{"formula": "amorphous oxide with a metal composition of In:Ga:Zn = 2:3:1", "case": "hydroxyl's O at interstitial H (charge +1)", "xc": "LAK on r2SCAN geometries", "remark": "such values missed their lab check; a learned potential made the glass; some sites aren't minima in HSE06; some sites include a lasting rearrangement of the glass", "size of the quadrupole coupling C_Q of ¹⁷O (mean over 34 sites) [MHz]": 5.75, "size of the quadrupole coupling C_Q of ¹⁷O (lowest of 34 sites) [MHz]": 3.72, "size of the quadrupole coupling C_Q of ¹⁷O (highest of 34 sites) [MHz]": 7.44, "scatter (1σ) of the size of the quadrupole coupling C_Q of ¹⁷O (over 34 sites) [MHz]": 0.73, "size of the quadrupole coupling C_Q of ¹⁷O (mean over the 4 sites where it's bonded to 2 Ga) [MHz]": 6.01, "size of the quadrupole coupling C_Q of ¹⁷O (mean over the 3 sites where it's bonded to 2 In and 1 Zn) [MHz]": 4.55}
{"formula": "amorphous oxide with a metal composition of In:Ga:Zn = 3:2:1", "case": "hydroxyl's O at interstitial H (charge +1)", "xc": "LAK on r2SCAN geometries", "remark": "such values missed their lab check; a learned potential made the glass; some sites include a lasting rearrangement of the glass", "size of the quadrupole coupling C_Q of ¹⁷O (mean over 32 sites) [MHz]": 5.61, "size of the quadrupole coupling C_Q of ¹⁷O (lowest of 32 sites) [MHz]": 4.48, "size of the quadrupole coupling C_Q of ¹⁷O (highest of 32 sites) [MHz]": 6.95, "scatter (1σ) of the size of the quadrupole coupling C_Q of ¹⁷O (over 32 sites) [MHz]": 0.69, "size of the quadrupole coupling C_Q of ¹⁷O (mean over the 3 sites where it's bonded to 1 Ga and 1 Zn) [MHz]": 6.42, "size of the quadrupole coupling C_Q of ¹⁷O (mean over the 4 sites where it's bonded to 2 In) [MHz]": 5.56}
{"formula": "amorphous In-Zn mixed oxide with a molar In-to-Zn ratio of 5:1", "case": "O atom (of those within 4 Å) whose 1s level changes most at an O vacancy holding one H (charge +1)", "xc": "HSE06 on r2SCAN geometries", "remark": "such values missed their lab check; a learned potential made the glass; some sites include a lasting rearrangement of the glass", "size of the quadrupole coupling C_Q of ¹⁷O (mean over 21 sites) [MHz]": 3.06, "size of the quadrupole coupling C_Q of ¹⁷O (lowest of 21 sites) [MHz]": 1.23, "size of the quadrupole coupling C_Q of ¹⁷O (highest of 21 sites) [MHz]": 6.07, "scatter (1σ) of the size of the quadrupole coupling C_Q of ¹⁷O (over 21 sites) [MHz]": 1.47, "size of the quadrupole coupling C_Q of ¹⁷O (mean over the 8 sites where it's bonded to 3 In and 1 Zn) [MHz]": 3.34, "size of the quadrupole coupling C_Q of ¹⁷O (mean over the 9 sites where it's bonded to 4 In) [MHz]": 2.07}
{"formula": "amorphous In-Ga-Zn oxide (In:Ga:Zn = 2:1:1)", "case": "hydroxyl's O at interstitial H (charge -1; with two electrons trapped on metals)", "xc": "HSE06 on r2SCAN geometries", "remark": "such values missed their lab check; a learned potential made the glass; most sites may ionize in a larger cell; some sites aren't minima in HSE06; most sites include a lasting rearrangement of the glass; most sites are probably less stable than at charge +1", "size of the quadrupole coupling C_Q of ¹⁷O (mean over 33 sites) [MHz]": 5.37, "size of the quadrupole coupling C_Q of ¹⁷O (lowest of 33 sites) [MHz]": 2.08, "size of the quadrupole coupling C_Q of ¹⁷O (highest of 33 sites) [MHz]": 7.15, "scatter (1σ) of the size of the quadrupole coupling C_Q of ¹⁷O (over 33 sites) [MHz]": 1.06, "size of the quadrupole coupling C_Q of ¹⁷O (mean over the 6 sites where it's bonded to 2 In and 1 Zn) [MHz]": 5.57}
{"formula": "amorphous In-Ga-Zn oxide (In:Ga:Zn = 2:1:2)", "case": "O atom (of those within 4 Å) whose 1s level changes most at an O vacancy holding one H (charge +1)", "xc": "LAK on r2SCAN geometries", "remark": "such values missed their lab check; a learned potential made the glass; some sites include a lasting rearrangement of the glass", "size of the quadrupole coupling C_Q of ¹⁷O (mean over 21 sites) [MHz]": 3.21, "size of the quadrupole coupling C_Q of ¹⁷O (lowest of 21 sites) [MHz]": 1.47, "size of the quadrupole coupling C_Q of ¹⁷O (highest of 21 sites) [MHz]": 5.45, "scatter (1σ) of the size of the quadrupole coupling C_Q of ¹⁷O (over 21 sites) [MHz]": 1.13}
{"formula": "amorphous Ga-Zn mixed oxide with a molar Ga-to-Zn ratio of 1:5", "case": "O atom (of those within 4 Å) whose 1s level changes most at an O vacancy holding one H (charge +1)", "xc": "LAK on r2SCAN geometries", "remark": "such values missed their lab check; a learned potential made the glass; some sites include a lasting rearrangement of the glass", "size of the quadrupole coupling C_Q of ¹⁷O (mean over the 4 sites where it's bonded to 3 Zn) [MHz]": 4.11, "size of the quadrupole coupling C_Q of ¹⁷O (mean over the 3 sites where it's bonded to 4 Zn) [MHz]": 2.58}
{"formula": "amorphous In-Zn mixed oxide with a molar In-to-Zn ratio of 2:1", "case": "O atom (of those within 4 Å) whose 1s level changes most at interstitial H (charge -1)", "xc": "DFT (r2SCAN)", "remark": "such values missed their lab check; a learned potential made the glass; some sites may ionize in a larger cell; some sites aren't minima in HSE06; some sites include a lasting rearrangement of the glass; most sites probably have a lower form", "size of the quadrupole coupling C_Q of ¹⁷O (mean over 33 sites) [MHz]": 3.41, "size of the quadrupole coupling C_Q of ¹⁷O (lowest of 33 sites) [MHz]": 1.13, "size of the quadrupole coupling C_Q of ¹⁷O (highest of 33 sites) [MHz]": 5.62, "scatter (1σ) of the size of the quadrupole coupling C_Q of ¹⁷O (over 33 sites) [MHz]": 1.21, "size of the quadrupole coupling C_Q of ¹⁷O (mean over the 4 sites where it's bonded to 2 In and 1 Zn) [MHz]": 4.69, "size of the quadrupole coupling C_Q of ¹⁷O (mean over the 4 sites where it's bonded to 2 In and 2 Zn) [MHz]": 3.31}
{"formula": "amorphous In-Ga-Zn oxide (In:Ga:Zn = 10:1:1)", "case": "hydroxyl's O at interstitial H (charge -1; with two electrons trapped on metals)", "xc": "DFT (r2SCAN)", "remark": "such values missed their lab check; a learned potential made the glass; most sites may ionize in a larger cell; some sites aren't minima in HSE06; most sites include a lasting rearrangement of the glass; most sites are probably less stable than at charge +1", "size of the quadrupole coupling C_Q of ¹⁷O (mean over 30 sites) [MHz]": 5.58, "size of the quadrupole coupling C_Q of ¹⁷O (lowest of 30 sites) [MHz]": 3.96, "size of the quadrupole coupling C_Q of ¹⁷O (highest of 30 sites) [MHz]": 7.09, "scatter (1σ) of the size of the quadrupole coupling C_Q of ¹⁷O (over 30 sites) [MHz]": 0.83, "size of the quadrupole coupling C_Q of ¹⁷O (mean over the 7 sites where it's bonded to 2 In) [MHz]": 5.70, "size of the quadrupole coupling C_Q of ¹⁷O (mean over the 3 sites where it's bonded to 2 In and 1 Ga) [MHz]": 5.58}
{"formula": "melt-quenched amorphous InGaZnO4 (quench rate 270 K/ps)", "case": "hydroxyl's O at interstitial H (charge +1)", "xc": "HSE06 on r2SCAN geometries", "remark": "such values missed their lab check; a learned potential made the glass; some sites include a lasting rearrangement of the glass", "size of the quadrupole coupling C_Q of ¹⁷O (mean over 36 sites) [MHz]": 5.61, "size of the quadrupole coupling C_Q of ¹⁷O (lowest of 36 sites) [MHz]": 2.80, "size of the quadrupole coupling C_Q of ¹⁷O (highest of 36 sites) [MHz]": 7.21, "scatter (1σ) of the size of the quadrupole coupling C_Q of ¹⁷O (over 36 sites) [MHz]": 0.95, "size of the quadrupole coupling C_Q of ¹⁷O (mean over the 7 sites where it's bonded to 2 In and 1 Zn) [MHz]": 5.44}
{"formula": "amorphous oxide with a metal composition of In:Ga:Zn = 1:4:1", "case": "O atom (of those within 4 Å) whose 1s level changes most at an O vacancy (charge +2)", "xc": "HSE06 on r2SCAN geometries", "remark": "such values missed their lab check; a learned potential made the glass; most sites include a lasting rearrangement of the glass", "size of the quadrupole coupling C_Q of ¹⁷O (mean over 34 sites) [MHz]": 4.96, "size of the quadrupole coupling C_Q of ¹⁷O (lowest of 34 sites) [MHz]": 2.17, "size of the quadrupole coupling C_Q of ¹⁷O (highest of 34 sites) [MHz]": 7.67, "scatter (1σ) of the size of the quadrupole coupling C_Q of ¹⁷O (over 34 sites) [MHz]": 1.36, "size of the quadrupole coupling C_Q of ¹⁷O (mean over the 4 sites where it's bonded to 2 Ga and 1 Zn) [MHz]": 5.59, "size of the quadrupole coupling C_Q of ¹⁷O (mean over the 11 sites where it's bonded to 3 Ga) [MHz]": 5.66}
{"formula": "amorphous In-Zn oxide (In:Zn = 1:5)", "case": "O atom (of those within 4 Å) whose 1s level changes most at an O vacancy holding one H (charge -1; with two electrons trapped on metals)", "xc": "DFT (r2SCAN)", "remark": "such values missed their lab check; a learned potential made the glass; most sites may ionize in a larger cell; some sites include a lasting rearrangement of the glass; most sites are probably less stable than at charge +1", "size of the quadrupole coupling C_Q of ¹⁷O (mean over 19 sites) [MHz]": 2.46, "size of the quadrupole coupling C_Q of ¹⁷O (lowest of 19 sites) [MHz]": 0.78, "size of the quadrupole coupling C_Q of ¹⁷O (highest of 19 sites) [MHz]": 4.82, "scatter (1σ) of the size of the quadrupole coupling C_Q of ¹⁷O (over 19 sites) [MHz]": 1.13, "size of the quadrupole coupling C_Q of ¹⁷O (mean over the 4 sites where it's bonded to 2 In and 2 Zn) [MHz]": 2.30, "size of the quadrupole coupling C_Q of ¹⁷O (mean over the 7 sites where it's bonded to 1 In and 3 Zn) [MHz]": 1.87}